Simulation summary

r²SCAN+rVV10 shifted to the HSE06 gap run on Cs2Mg2InCl7 (I4/mmm) finished: long-wavelength index of refraction = 1.78, electronic part of the relative permittivity (ε_el) = 3.17, n at 589 nm = 1.82, double refraction at long wavelengths = 0.000, Δn at 589 nm = 0.001, V_d = 32
r²SCAN shifted to the HSE06 gap run on NaCaTlSn (F-43m) (remark: The value of refractive_index_at_long_wavelengths lies beyond what a crystal can have, so it's doubtful) finished: long-wavelength index of refraction = 9.39, electronic part of the relative permittivity (ε_el) = 88.2, n at 589 nm = 0.78, optical absorption edge at 1 μm⁻¹ (direct transitions only) = 0.54 eV, computed absorption threshold measured from the band-gap energy = 0.18 eV, optical absorption edge at 10 μm⁻¹ (direct transitions only) = 0.63 eV